Simulation summary

Compound	Space group	Case	Method	Remark	Result
Hf2TaV3C4	C2	-	r2SCAN meta-GGA	-	density ρ 9.812 g/cm³; ⟨dNN⟩ 2.083 Å; a-axis length 5.149 Å; b 9.777 Å; lattice constant c 5.149 Å; β (conventional cell) 105.3 deg
Rb3K3Hg3Te2Se	Imm2	-	r2SCAN meta-GGA	-	formation energy -0.91 eV per atom
Ti5TaSb2	P-4m2	-	r2SCAN meta-GGA	-	formation energy -0.38 eV per atom
Ti3Mo5	Amm2	-	HSE06 hybrid DFT	-	computed Eg 0.00 eV
VZrCrRu	P4mm	-	MACE-MPA-0 (machine-learned potential)	-	G_VRH 62.74 GPa; Young's modulus (Voigt–Reuss–Hill average) 168.4 GPa; elastic constant C11 305.0 GPa; elastic constant C12 98.92 GPa; elastic constant C13 125.6 GPa; elastic constant C33 295.2 GPa
ScZr2Al	P4/mmm	-	MS2	doubtful	mean Fermi velocity ⟨vF⟩ 2.381 10⁵ m/s
Al3As2Sb	P3m1	biaxially strained by +1% in the (0001) plane	PET-MAD-S 1.6 (machine-learned potential)	-	V/N 25.4 Å³ per atom
Cs2BaSrCl6	P4/m	-	r2SCAN meta-GGA	-	frequency of the highest optical mode at Γ in the computed cell 229.4 cm-1